Simulation summary

[DFT-r2SCAN] Ca₃BCNBr₂ (Pnma): average QTAIM charge of Ca = 1.51 e, average QTAIM charge of B = 1.86 e, average QTAIM charge of C = -2.57 e, average QTAIM charge of N = -2.18 e, average QTAIM charge of Br = -0.82 e
[DFT-r2SCAN] Li₂MgHgF₈ (Cmmm): average QTAIM charge of Li = 0.92 e, average QTAIM charge of Mg = 1.79 e, average QTAIM charge of Hg = 1.79 e, average QTAIM charge of F = -0.68 e
[DFT-r2SCAN] LaMgAg₂ (Amm2): average QTAIM charge of La = 1.39 e, average QTAIM charge of Mg = 1.29 e, average QTAIM charge of Ag = -1.34 e
[DFT-r2SCAN] LiRa2AtO6 (Fm-3m): average QTAIM charge of Li = 0.93 e, average QTAIM charge of Ra = 1.65 e, average QTAIM charge of At = 3.24 e, average QTAIM charge of O = -1.24 e